crystal & space group & functional & result \\
\hline
MgZrGa2 & P4/mmm & DFT-r2SCAN & distance between the nearest magnesium and gallium atoms 2.91 Å; distance between the nearest zirconium and gallium atoms 2.91 Å \\
Ac$_2$HfN$_2$O$_2$ & No. 139 & DFT-r2SCAN & distance between the nearest hafnium and nitrogen atoms 2.13 Å; distance between the nearest hafnium and oxygen atoms 2.19 Å; distance between the nearest actinium and oxygen atoms 2.47 Å \\
lanthanum magnesium hexaaluminate & No. 186 & DFT-r2SCAN & distance between the nearest aluminum and oxygen atoms 1.77 Å; distance between the nearest magnesium and oxygen atoms 1.91 Å; distance between the nearest lanthanum and oxygen atoms 2.65 Å \\
Ga$_6$MgZn$_5$ & No. 10 & DFT-r2SCAN & Zn–Zn nearest-neighbor distance 2.73 Å; Ga–Ga nearest-neighbor distance 2.79 Å; distance between the nearest zinc and gallium atoms 2.80 Å; distance between the nearest magnesium and gallium atoms 2.83 Å \\
As$_2$BiSn & No. 166 & r²SCAN+rVV10 & distance between the nearest tin and arsenic atoms 2.87 Å; distance between the nearest bismuth and arsenic atoms 2.98 Å \\
Bi$_2$CCa$_2$Sc$_2$ & No. 139 & DFT-r2SCAN & distance between the nearest scandium and carbon atoms 2.30 Å; distance between the nearest calcium and carbon atoms 2.58 Å; distance between the nearest scandium and bismuth atoms 3.16 Å \\
Co$_2$EuSi$_2$ & No. 139 & DFT-r2SCAN & distance between the nearest cobalt and silicon atoms 2.26 Å; distance between the nearest europium and silicon atoms 3.08 Å \\
Ag$_2$CoSc$_5$ & No. 55 & DFT-r2SCAN & distance between the nearest scandium and cobalt atoms 2.49 Å; distance between the nearest scandium and silver atoms 2.80 Å \\
Lu5Os2O12 & C2/m & DFT-r2SCAN & distance between the nearest osmium and oxygen atoms 1.95 Å; distance between the nearest lutetium and oxygen atoms 2.13 Å \\
RbSb(AsO4)2 & P-3 & DFT-r2SCAN & distance between the nearest arsenic and oxygen atoms 1.63 Å; distance between the nearest antimony and oxygen atoms 1.97 Å; distance between the nearest rubidium and oxygen atoms 3.07 Å \\
CuLiO$_4$Sn & No. 12 & DFT-r2SCAN & distance between the nearest copper and oxygen atoms 1.86 Å; distance between the nearest lithium and oxygen atoms 1.86 Å; distance between the nearest tin and oxygen atoms 2.02 Å \\
Cs$_3$H$_5$Zn & No. 140 & DFT-r2SCAN & distance between the nearest zinc and hydrogen atoms 1.66 Å; distance between the nearest cesium and hydrogen atoms 3.03 Å \\